DFT results

With r²SCAN, we obtain for TaLuO4 (space group Cmc2_1) an electron effective mass of 1.63 mₑ. With rVV10, we obtain for C3HClTe3 (space group P2_1/c) (at 4 GPa) a mean atomic volume of 19.7 Å³/atom. With DFT-LDA, we obtain for CO2-I a calculated Eg^dir of 7.282 eV. Calculations on Al6Te2Se3S (space group P3m1) with HSE06+D3 yield an electron effective mass of 0.45 mₑ. Calculations on BiSbO2Se (space group Cmmm) (-0.75% biaxial strain parallel to (001)) with GW (G0W0 from HSE06) yield a calculated Eg^dir of 1.677 eV. With r²SCAN, we obtain for SrCu3Sn4O12 (space group Im-3) a mean atomic volume of 11.5 Å³/atom. With r2SCAN+D3(BJ), we obtain for Cu2MgF12 (space group P-4m2) a mean atomic volume of 12.7 Å³/atom. With PET-OMAD-S (machine-learned potential), we obtain for Cs2Cd2SbBi (space group P4mm) a mean atomic volume of 36.3 Å³/atom. Calculations on InAs (space group P6_3mc) (keeping the InSb lattice) with PET-OMat-S+D3(BJ) (machine-learned potential) yield a bulk modulus B of 17 GPa. When unstrained InAs (phase not stated) is measured, the bulk modulus is 57.9 GPa (293 K, from single-crystal elastic constants). Calculations on AuRhBa2 (space group R3m) with HSE (remark: doubtful) yield a Fermi velocity averaged over the Fermi surface of 3.149 10⁵ m/s. With vdW-DF2, we obtain for AgPt (space group Pm-3m) a calculated energy band gap of 0.00 eV. Calculations on Ga2CuIr2CrZr2 (space group P-4m2) with MACE-MPA-0 (machine-learned potential) yield an elastic stiffness constant C44 of 10.07 GPa, a Poisson's ratio (Hill) of 0.437, a longitudinal wave velocity of the polycrystalline aggregate of 4.363 km/s, an aggregate shear-wave velocity VS of 1.464 km/s and a Debye temperature from elastic constants of 197.1 K.